Computed values

ordered Sn0.5Ge0.5S2 [I-4]
functional: GW (G0W0 from PBE)
computed band gap: 3.21 eV